We ran phonons at Γ and the response to a field (r2SCAN+rVV10) on monoclinic Ag1 Au1 O4 Sc2 (P2/m, monoclinic) (temperature: 300, carriers: holes, doping: 19) and found that its static permittivity, as AMSET was given it is 12.8 and its polar phonon's effective energy is 63 meV.